Formula  Case  Theory  Remark  Jump distance [Å]  Largest shift in position of a glass atom from before to after the hop [Å]  Single-hop migration barrier from the shallower site (coarser settings) [eV]  Migration energy Em for that individual jump from its deeper side, computed with coarser settings [eV]
amorphous SiOₓ with x = 1.5 (modelled as Si44O66)  one NH3 molecule, at one cell's bottleneck, centred 2.77 Å from the nearest atom of the undisturbed glass, closest contact H to O 2.32 Å  r2SCAN+rVV10  the glass is a bond-switching model; for the intact gas, which may also react with the glass; the gas only turns or shifts at the saddle; one of the path's saddles is unconfirmed, so the barrier may be too low  0.0  0.0  0.42  0.42